H3O⁺-mediated hydrolytic rupture of the Zr–N bond of the oxidized zirconium nitride surface model Zr(OH)3-NHZr(OH)3 in aqueous acid (1 M etchant, +3 explicit H2O, hydrolytic cleavage) was studied in ωB97M-V/SMD//B3LYP-D4 (remark: this method missed its lab check; includes the metal's uptake of water; the metal may hold too few waters; forms with a further bridge, which can be much lower, were left out), where its activation free energy ΔG‡ for breaking the Zr-N bond at 25 °C (referenced to infinitely separated reactants) equals -126.4 kJ mol⁻¹ and its Gibbs free energy of the product complex relative to the separated reactants at 25 °C equals -227.5 kJ mol⁻¹. An O atom (bonded to 2 In and 1 Ga; 2.98 Å from the defect) at an O vacancy holding one H (charge -1; as H on metal; the missing O was bonded to 2 In and 1 Ga; nearest metals Ga at 1.8 Å, In at 2.0 Å, In at 2.4 Å, In at 3.4 Å and In at 3.5 Å) in amorphous indium gallium oxide with an atomic In:Ga ratio of 2:1 was studied in r2SCAN (remark: such values missed their lab check; a learned potential made the glass; it may ionize in a larger cell; metals trap two of the electrons, and in HSE06 such forms are almost never as stable as charge +1; includes a lasting rearrangement of the glass), where its ¹⁷O QCC (C_Q) equals 3.87 MHz and its quadrupole asymmetry parameter η equals 0.40. Within HSE06, a Cd(Si) center in quartz (SiO2) (space group P3221) (charge +1, spin 3/2, about C1 symmetry, nucleus: Si with 4 O at 1.59 to 1.67 Å, 4.01 Å from the atom with the most spin) (remark: a lower, rearranged state exists; the isotropic part lacks core polarization) is found to have an eigenvalue of A(²⁹Si) closest to zero of 11.7 MHz, a ²⁹Si hyperfine parameter A_2 (principal values ordered by magnitude) of 12.6 MHz and a silicon-29 hyperfine interaction along the principal axis of strongest coupling of 13.0 MHz. Within PBEsol on r2SCAN+rVV10 geometries, a free-standing (100) film of 6 cation layers cut from antipolar orthorhombic (Pbca) HfO2 (indexed on a 10.0 × 5.2 × 5.0 Å cell, with 1 NH3 taken up on each face per 26 Å² cell) (remark: not checked against measurements; the bare film is only metastable) is found to have an average adsorption energy E_ads per NH3 molecule, referenced to the clean slab (negative if favourable) of -1.590 eV.